Simulation summary

| compound | space group | theory | calculated band gap [eV] |
|---|---|---|---|
| CoTi4S8 | C2/m | r²SCAN | 0.0 |
| Cu2ZnSnSe2S2 | C2 | r²SCAN | 0.1 |